Computed values

1. amorphous indium-gallium oxide (2:1 In:Ga), In atom (bonded to 5 O; 3.91 Å from the defect) at interstitial H (charge -1; as H on metal; nearest metals In at 1.8 Å, In at 2.0 Å, Ga at 2.4 Å, Ga at 3.3 Å and Ga at 3.6 Å): r²SCAN (remark: such values missed their lab check, which had only other elements; a learned potential made the glass; usually not the lowest form at this charge; the sign means little, as η is near 1) C_Q (e²qQ/h) of ¹¹⁵In 267 MHz, quadrupolar asymmetry 0.99
2. amorphous In-Ga-Zn-O (In:Ga:Zn = 3:2:1), In atom (bonded to 5 O; 2.68 Å from the defect) at interstitial H (charge -1; as H on metal; nearest metals In at 1.9 Å, In at 2.2 Å, In at 2.7 Å, In at 2.8 Å and Ga at 2.9 Å): HSE06 on r²SCAN geometries (remark: such values missed their lab check, which had only other elements; a learned potential made the glass; usually not the lowest form at this charge) C_Q (e²qQ/h) of ¹¹⁵In 286 MHz
3. amorphous indium-zinc oxide (5:1 In:Zn), In atom (neighbours O at 2.12, 2.17, 2.18, 2.26 and 2.31 Å; H at 1.94 Å; nearest metal Zn at 3.22 Å; 1.94 Å from the defect) at interstitial H (charge -1; as H on metal; nearest metals In at 1.9 Å, In at 2.0 Å, In at 2.9 Å, In at 3.1 Å and In at 3.3 Å): LAK on r²SCAN geometries (remark: such values missed their lab check, which had only other elements; a learned potential made the glass; usually not the lowest form at this charge; includes a lasting rearrangement of the glass) C_Q (e²qQ/h) of ¹¹⁵In 176 MHz, quadrupolar asymmetry 0.55